Calculated properties

Al3Sr3Ge2SbO14 (P321); DFT-r2SCAN; distance between the nearest germanium and oxygen atoms: 1.72 angstrom; distance between the nearest aluminum and oxygen atoms: 1.76 angstrom; distance between the nearest antimony and oxygen atoms: 1.98 angstrom; distance between the nearest strontium and oxygen atoms: 2.53 angstrom